When a sheet of GeSb2Se4 (+2% uniaxial strain in its plane, at right angles to a shortest lattice vector, other dimensions held) is calculated with rev-vdW-DF2, the energy relative to the unstrained cell is 1.974 meV/atom and the uniaxial stress, positive in tension is 1.553 N/m.
When Yb2RbTlS2Se2 (space group R3m) (-1.2% biaxial strain in the (0001) plane) is calculated with PET-OMat-S (machine-learned potential), the energy relative to the unstrained cell is 2.259 meV/atom and the mean in-plane stress, positive in tension is -1.092 GPa.
We ran GGA-PBEsol on K2AgGaCl6 (space group Fm-3m) (-1.5% biaxial strain in the (111) plane) and found that its energy relative to the unstrained cell is 1.855 meV/atom and its mean in-plane stress, positive in tension is -0.617 GPa.
We ran PET-OMAD-S (machine-learned potential) on Pb2ZrNbO6 (space group No. 123) (ε_[100] = -1.2%, uniaxial) and found that its energy relative to the unstrained cell is 0.758 meV/atom and its uniaxial stress, positive in tension is -1.515 GPa.
We ran DFT-LDA on wurtzite MgTe (biaxially strained by -4.5% in the (0001) plane, cell otherwise fixed) and found that its energy relative to the unstrained cell is 40.15 meV/atom and its mean in-plane stress, positive in tension is -4.733 GPa.
When SnSi11 (space group C222) (+1.6% biaxial strain in the (001) plane) is calculated with SevenNet-0 (machine-learned potential), the energy relative to the unstrained cell is 3.029 meV/atom and the mean in-plane stress, positive in tension is 1.818 GPa.
When a 2D sheet of NiTe (+3.6% in-plane biaxial strain) is calculated with r²SCAN (remark: doubtful), the energy relative to the unstrained cell is 11.55 meV/atom.
When GaAlN2 (space group No. 123) (-1.6% equibiaxial strain in (001)) is calculated with GGA-PBEsol, the energy relative to the unstrained cell is 6.459 meV/atom and the mean in-plane stress, positive in tension is -7.463 GPa.